Simulation summary

IrSrBaO4 (space group #107), +2.4% biaxial strain in the (001) plane / r²SCAN / cell volume per atom 15.2 Å3/atom
aluminium oxide (space group #12), at 7.5 GPa / PBE+D3(BJ) / calculated minimum vertical band gap 5.300 eV [experiment: Al2O3 (sapphire, R-3c) at ambient pressure: band gap = 8.86 eV (perpendicular orientation)]